First-principles data

formula & space group & system & functional & remark & CBM effective mass [m₀] \\
\hline
monoclinic Cl$_{4}$Hf & P2/c & - & PBE+D3(BJ) & - & 2.72 \\
rhombohedral BGaP$_{2}$ & R3m & - & SCAN & - & 0.37 \\
orthorhombic GeS$_{2}$ & Ibam & - & SCAN & - & 0.64 \\
tetragonal O$_{8}$Si$_{2}$VY & I$\bar{4}$m2 & fixed InSi$_{2}$VO$_{8}$ cell & RPBE & doubtful & 2.74 \\
AgCdVO4 & Pnma & -3.6% uniaxial strain along [001] & LAK & - & 0.97 \\
CsKS & F-43m & - & LDA+SOC & - & 0.34 \\
monoclinic Al$_{2}$O$_{8}$TaV & P2 & - & r²SCAN+rVV10 & - & 3.19 \\
rhombohedral InO$_{3}$Y & R32 & - & AM05 & - & 0.33 \\
tetragonal ordered Ba$_{0.5}$Sr$_{0.5}$TiO$_{3}$ & P4/mmm & uniaxial strain ε = -2.4% along [110] & AM05 & - & 0.54 \\
Sr2MgWO6 & I4/m & -2% biaxial strain in the (001) plane & r2SCAN & - & 1.27 \\
monoclinic BaC$_{2}$Cl$_{2}$N$_{2}$S$_{2}$Sn & Pm & under biaxial strain of +1.6% in the (001) plane, other dimensions fixed & PBEsol & - & 0.94 \\
hexagonal Cs$_{2}$F$_{6}$Th & P$\bar{6}$2m & - & PBEsol & - & 0.98 \\